CsRbTeF6 (P3) was studied in r²SCAN+rVV10, where its theoretical smallest direct gap equals 5.170 eV. Within B1WC, MgBeSi2As4 (I-4) is found to have a theoretical smallest direct gap of 1.871 eV.